First-principles data

DFT-r2SCAN gives oxygen vacancy near the a-Al₂O₃/a-InGaZn₄O₇ interface (z = 5.2 Å into amorphous Al₂O₃, with z = 0 at interface 1) (remark: one site in one model; shallow levels aren't counted; a nearby site is lower; a lower state of another sort isn't counted; includes a wider rearrangement of the stack; a lower structure may be missing) a charge state stable throughout the band gap of amorphous InGaZn₄O₇ of 2 e.
DFT-HSE06 predicts that V_O with added H near the a-HfO₂/a-InGaZn₄O₇ interface (z = 1.8 Å into amorphous InGaZn₄O₇, with z = 0 at interface 1) (remark: one site in one model; shallow levels aren't counted; the passivant doesn't stay bonded at the defect) has a charge state stable throughout the band gap of amorphous InGaZn₄O₇ of 3 e.